[HISS] interstitial hydrogen in amorphous InGaZnO4 quenched at 3 K/ps, 168-atom model no. 8 (remark: a learned potential made the glass; not checked against measurements): position of the (+1/-1) defect level below the bottom of the conduction band (energetically most favourable site for each charge, hydride centres only at -1) = -0.43 eV, depth of the thermodynamic transition level ε(+1/-1) below the CBM, using the most stable site for each charge = -0.43 eV